## D022 TiAl3 [I4/mmm]
LAK results
density of states within about 0.2 eV of the Fermi level: 0.388 states/eV per atom
mean Fermi velocity: 5.211 10⁵ m/s